Calculated properties

Si(111):H with one H per top Si, etch step (*Si)GeBr3 → *SiBr + GeBr2(g) (GeBr2 leaving), in-plane supercell area: 1.15 nm2 by r²SCAN+rVV10 → zero-point correction to the activation barrier -0.02 eV, zero-point correction to the reaction energy (to the separated products) -0.03 eV
α-cristobalite SiO2(101) with single silanols (one OH per surface Si) at 4.9 per nm², reaction Hf-O-H* + Sn(NMe2)4 → Hf-O-Sn(NMe2)3* + HNMe2 (next cycle's ligand exchange; following O-H* + HfCl4 → O-HfCl3* + HCl and then O-HfCl3* + H2O → O-HfCl2(OH)* + HCl and then O-HfCl2(OH)* + H2O → O-HfCl(OH)2* + HCl and then O-HfCl(OH)2* + H2O → O-Hf(OH)3* + HCl; the grafted Hf is bonded to one O and one OH of the surface), 1.63 nm² simulation cell by r²SCAN+rVV10 → zero-point correction to the activation barrier (from the adsorbed state) -0.07 eV, zero-point correction to the transition-state energy (relative to the separated reactants) -0.06 eV, zero-point correction to the adsorption energy before reaction 0.01 eV, zero-point correction to the reaction energy (from the separated reactants to the separated products) 0.01 eV